DFT results

[rev-vdW-DF2//r2SCAN+rVV10] amorphous TiO2 with 4.1 OH/nm², H2 adsorbed on a full inhibitor layer of aniline (bound by aniline + OH* → C6H6N* + H2O; 2.7 per nm²), 1.46 nm² cell (remark: r2SCAN+rVV10 missed its lab check on layers' densities and losses; one patch of a glass that a learned potential made): non-dissociative adsorption energy (negative if bound) = -0.14 eV
[DFT-r2SCAN] amorphous form of InGaZnO4, In atom (with a share of the trapped electrons; neighbours O at 2.11, 2.12, 2.26 and 2.41 Å; nearest metal Ga at 2.64 Å; 4.52 Å from the defect) at interstitial H (charge -1; as a hydroxyl; nearest metals Ga at 2.4 Å, Zn at 2.6 Å, In at 2.8 Å, Ga at 3.1 Å and Zn at 3.3 Å) (remark: a learned potential made the glass; metals trap two of the electrons, and in HSE06 such forms are almost never as stable as charge +1; includes a lasting rearrangement of the glass): change in s-orbital occupation in the atomic sphere relative to the same atom in the defect-free structure = 0.09
[B2GP-PLYP-D3(BJ)//ωB97X-D3(BJ)] gaseous Ru(CO)2, name: dicarbonylruthenium (remark: not checked against measurements; an electronic state is unsure): vertical electron affinity = 1.03 eV
[PBE0-D3(BJ)//ωB97X-D3(BJ)] gaseous AlCl3, name: aluminium trichloride (remark: not checked against measurements): vertical electron affinity = 0.20 eV, EA_ad = 1.45 eV, VDE of the anion = 2.67 eV
[optB88-vdW//r2SCAN+rVV10] Cl-covered Si0.5Ge0.5(100)-(2×1) in which both atoms of every dimer carry one Cl each, AsH3 adsorbed, 1.22 nm² cell (remark: not checked against measurements; one random arrangement of the alloy): non-dissociative adsorption energy (negative if bound) = -0.20 eV
[r2SCAN+rVV10] a free-standing (-111) film of 3 cation layers cut from monoclinic (P21/c) ZrO2, bare (remark: this method missed its lab check): cation interlayer relaxation Δd_1,2 vs. bulk (counted from the surface inward, top and bottom averaged) = 0.6 %
[r2SCAN-D4//ωB97X-D3(BJ)] unimolecular decomposition of GeCl3(OH)(g) to GeCl2(OH)(g) and Cl(g) (remark: not checked against measurements): bond dissociation energy D_0 = 3.78 eV
[ωB97M-V/SMD//B3LYP-D4] the aqueous reaction Br2 + In(OH)2(NH2)(H2O) → NH2Br + InBr(OH)2(H2O), undissociated molecules at 1 mol/L in pure water, no explicit solvent (remark: checked against only a few measurements): change in Gibbs energy on reaction at 25 °C = -22.7 kJ mol⁻¹, ΔrE (electronic) = -21.3 kJ mol⁻¹
[RPBE] isolated Ru adatom on Ta(110) with 25% Sb in the top layer (remark: the same calculation in r2SCAN+rVV10 missed its lab check on metal adatoms; probably depends on the cell's size; the added element's arrangement is assumed): adatom adsorption energy E_ads (gas-phase atom as zero, negative if bound) = -5.931 eV
[r2SCAN+rVV10] Pca2₁ Hf0.5Zr0.5O2 with an uncompensated oxygen-vacancy concentration of 3.12% of the O sublattice, (111) film at -2% biaxial strain, one quasi-random Hf16Zr16O62 cell (remark: not checked against measurements): a-axis lattice parameter = 5.200 angstrom, b = 5.008 angstrom, c-axis lattice constant = 5.006 angstrom
[r2SCAN+rVV10] Ce-doped t-HfO2 (P42/nmc, 6.25% Ce on cation sites), clamped to the polar phase's (001) plane at +2% biaxial strain, in its own lowest orientation, one quasi-random Hf30Ce2O64 cell (remark: the tetragonal cell is distorted, and is tetragonal only on average): average AIM (Bader) charge of Ce = 2.41 e, average AIM (Bader) charge of Hf = 2.72 e, average AIM (Bader) charge of O = -1.35 e
[PBE0-D3(BJ)] the gas-phase reaction SnMe3(NMe2) → SnHMe3 + MeN=CH2 (remark: not checked against measurements): reaction enthalpy change, ΔH_rxn (298 K) = 98.7 kJ mol⁻¹, entropy change of the reaction at 298 K and 1 bar = 157 J/(mol K)
[r2SCAN + Boltzmann transport] MnP-type PdSi(010) roughened by a half-monolayer strip of its own atoms between two straight steps, steps about 12.3 Å apart, 137 Å² surface cell (remark: this method missed its lab check on pure metals): non-specularity 1 − p of electron scattering (0 if specular) = 0.757, dρ/d(1/t) per surface in the thick-film limit, averaged over transport directions = 17.40 μΩ cm nm, Δρ∥·t per surface in the large-thickness limit (current parallel to the steps, along [100]) = 10.60 μΩ cm nm, surface-scattering resistivity × thickness per surface of a thick film, for transport across the steps along [001] = 24.06 μΩ cm nm
[BEEF-vdW + harmonic transition-state theory on rescaled rev-vdW-DF2 geometries and vibrations] outward diffusion of B at the ferromagnetic Co(0001) surface, 2.1 B atoms/nm², from its most stable site up to 2.15 Å deep to that on the surface (remark: not checked against measurements): log₁₀ rate constant (s⁻¹) at 200 °C = -3.6, log₁₀ rate constant (s⁻¹) at 300 °C = -0.7, log₁₀ rate constant (s⁻¹) at 400 °C = 1.3
[optB88-vdW on rev-vdW-DF2 geometries] hydroxylated (0001) surface of α-quartz SiO2 (geminal silanols, 9.7 OH/nm²), ordered monolayer of the aminosilane C22H49NSi (O-H* + R-SiMe2(NMe2) → O-SiMe2R* + HNMe2, R = octadecyl), 1.95 molecules per nm², 2 per cell (remark: this kind of calculation missed its lab check; such changes were mostly too negative): ΔWF upon coating (vacuum-level offset, band bending not included) = -0.90 eV
[r2SCAN+rVV10] an O dangling bond (backed by one Si) near the interface of amorphous SiO2 on monolayer MoS2, 0.5 Å into the amorphous SiO2 from interface 1 (remark: one site in one model; a metastable level in HSE06; includes a wider rearrangement of the stack; not converged with the cell's size; the same calculation in HSE06 missed its lab check): energy separation from the monolayer MoS2 VBM up to the (+1/0) transition level = 0.78 eV, energy separation from the monolayer MoS2 VBM up to the (0/-1) transition level = 0.57 eV
[r2SCAN with semicore states] amorphous phase of In-Ga-Zn-O with 1:3:6 cation stoichiometry, Zn atom (bonded to 4 O at 1.95 to 2.01 Å), defect-free, quenched sample 2 (remark: such values missed their lab check; a learned potential made the glass): ⁶⁷Zn NQCC (C_Q) = 20.3 MHz
[DFT-HSE06] (O2)_i in a-GaZnO (Ga:Zn = 1:1), at a site beside a void where it rests at charge 0 as a triplet O2 molecule, with O bonded to no metal, and O bonded to no metal (remark: a learned potential made the glass; not checked against measurements, and a related check on crystals missed; one site in one model): effective correlation energy U = 0.13 eV
[LAK] interstitial N in an amorphous SiO2 stack with Mo(110) electrodes on both sides and 1.8 extra O per nm², in the electrode's outer plane at interface 1, 8.9×10¹³ per cm² (remark: one site in one model): Bader partial charge of N = -1.49 e
[RPBE//rev-vdW-DF2] *OH → *H + *O on Mo(110), O precoverage 8.0 atoms/nm², 1.12 nm² cell (remark: the layer rearranges into a higher form than its reference, and a lower one may exist): transition-state energy relative to the adsorbed reactant = 1.18 eV, activation energy of the reverse reaction from the separately adsorbed products = 1.74 eV, ETS(covered) − ETS(clean), both relative to the gas phase = 0.84 eV
[r2SCAN+rVV10] Zn(C2H5)2 adsorbate on the bare Al(111) surface, coverage 0.91 per nm², intact (remark: at best metastable, as a reacted form is lower in r2SCAN+rVV10): adsorbate-induced work-function shift, Δφ = -0.07 eV
[r2SCAN+rVV10] polar o-ZrO2 with 6.25% of the cations replaced by Al and 1.56% of the O sites left vacant as compensation, clamped to the polar phase's (001) plane at +1% biaxial strain, in its own lowest orientation, one quasi-random Zr30Al2O63 cell (remark: not checked against measurements): shortest pseudocubic lattice parameter = 5.019 angstrom, second-longest pseudocubic lattice parameter = 5.094 angstrom, largest pseudocubic lattice parameter = 5.309 angstrom
[r2SCAN+rVV10] one Cu atom on free-standing monolayer 1T-PtSe2 with one Se vacancy in the upper face, at the transition state for passing through (remark: the highest hop lies on one face, not in the crossing): height above the mid-plane of the sheet = -2.62 angstrom, QTAIM charge of Cu = 0.39 e, shortest copper–selenium distance = 2.29 angstrom, shortest copper–platinum distance = 2.71 angstrom, ΔE_def(sheet) = 0.13 eV
[r2SCAN+rVV10//rev-vdW-DF2] reaction Rh(cod)(Cp)* → Rh(Cp)* + cod* on Rh(211), cod: 1,5-cyclooctadiene (remark: the same calculation in rev-vdW-DF2 missed its lab check; DFT didn't follow the whole path; the slab's lower magnetic state isn't used): transition-state energy relative to the adsorbed reactant = 0.47 eV, saddle-point energy with respect to the gaseous reactant = -3.29 eV
[PBEsol with a finer k-mesh on r2SCAN+rVV10 geometries] wurtzite-phase Al0.67Sc0.33N(0001) capacitor with SrO-terminated SrMoO3(001) top and bottom electrodes shorted together, 8 cation planes thick, ordered alloy with zigzag chains of the rarer cation, cubic perovskite SrMoO3 strained to fit the film, abrupt single-domain model (remark: the same calculation in r2SCAN+rVV10 missed its lab check; an electrode reconstructed; sensitive to spin; carriers spilled into the film in r2SCAN+rVV10, so barriers and fields reflect a pinned band edge, not the interface; includes any change in the interface's bonding): change in electron Schottky barrier height on polarization reversal (P away from minus toward the electrode) = 2.37 eV
[rev-vdW-DF2//r2SCAN+rVV10] a-Si3N4 with 4.3 NH2/nm² and 4.3 NH/nm², reaction [C6H4N3]* + MoCl5 → Cl* + [C6H4N3]MoCl4 at a full inhibitor layer of benzotriazole (bound by benzotriazole + NH2* → C6H4N3* + NH3; 3.4 per nm²), 1.16 nm² cell (remark: not checked against measurements; its edge-sharing tetrahedra may be unusually reactive; one patch of a glass that a learned potential made; the slab has a lower form): reaction energy with the products still adsorbed, referenced to the separated reactants = -0.23 eV, reaction energy from the separated reactants to the separated products = 0.48 eV
[optB88-vdW//rev-vdW-DF2] reaction Co(iPr-amd)2(g) + AlH3(N(CH3)3)(g) → CoAl(s) + 2 CH3CN(g) + 6 C2H4(g) + 3 HCN(g) + 13/2 H2(g), iPr-amd: N,N'-diisopropylacetamidinate (remark: this method missed its lab check, putting depositions too far uphill): ΔE_rxn (electronic) = 11.28 eV, ΔrG at 200 °C, pi = 1 bar for every gas = -1.75 eV, ΔrG at 300 °C, pi = 1 bar for every gas = -4.05 eV, ΔrG at 400 °C, pi = 1 bar for every gas = -6.35 eV
[LAK on r2SCAN geometries] amorphous In-Zn oxide (In:Zn = 1:3), H atom (neighbours Zn at 1.72 Å (which has 4 O), Zn at 2.02 Å (4 O), Zn at 2.02 Å (4 O); nearest O at 2.13 and 2.39 Å) with the most spin in its sphere at interstitial H (charge 0; as H on metal; nearest metals Zn at 1.7 Å, Zn at 2.0 Å, Zn at 2.0 Å, Zn at 2.7 Å and Zn at 3.1 Å) (remark: a learned potential made the glass; the structure isn't a minimum in HSE06; this form is never the stable one in HSE06): Ns↑ − Ns↓ in the atom's PAW sphere = 0.182 electrons
[DFT-r2SCAN] amorphous ternary oxide containing indium and zinc in a mole ratio of 2 to 1, O atom (bonded to 2 In and 2 Zn; 3.55 Å from the defect) at an O vacancy holding one H (charge +1; as H on metal; the missing O was bonded to 2 In and 2 Zn; nearest metals In at 2.1 Å, Zn at 2.2 Å, Zn at 2.6 Å, In at 2.6 Å and Zn at 3.3 Å) (remark: such values missed their lab check; a learned potential made the glass): NQCC C_Q for ¹⁷O = 2.79 MHz, quadrupolar asymmetry = 0.08
[r2SCAN on r2SCAN+rVV10 geometries] surface-hydroxylated m-HfO2(-111) (2.3 OH_t and 2.3 OH_br per nm²), Hf atom (in HHfI2O; bonded to O and 2 I, and to 3 O of the surface) of the adsorbed product of the step O-HfI3* + H2O → O-HfI2(OH)* + HI (earlier: HfI4 binds at O-H and loses I as HI), coverage 0.76 per nm² (remark: the product may have lower forms): atoms-in-molecules (AIM) charge on Hf in the ground state = 2.45 e, Bader atomic charge q(Hf) in the core-hole final state, hole charge counted = 2.43 e, screening electrons gained by the adsorbate with the core hole (Bader count, which overstates charge transfer) = 0.48
[RPBE ΔSCF on r2SCAN+rVV10 geometries] clean Si-Co-Si trilayer-terminated CoSi2(111), C atom (bonded to H and 2 C, and to Si and Co of the surface; one of 6 alike) of intact adsorbed benzene, coverage 0.91 per nm² (remark: not checked against measurements): core-level C 1s binding-energy shift (relative to C bonded to H and 2 C in gaseous C6H6, after adding the adsorbate-free surface's work function) = -0.35 eV
[HSE06-D3(BJ)//r2SCAN+rVV10] amorphous Al2O3 with 7.2 OH/nm², reaction [C2H5S]* + MoCl5 → Cl* + [C2H5S]MoCl4 at a full inhibitor layer of ethanethiol (bound by EtSH + OH* → C2H5S* + H2O; 4.5 per nm²), 1.11 nm² cell (remark: not checked against measurements; one patch of a glass that a learned potential made; the slab has a lower form): reaction energy with the products still adsorbed, referenced to the separated reactants = -1.29 eV, reaction energy from the separated reactants to the separated products = -0.77 eV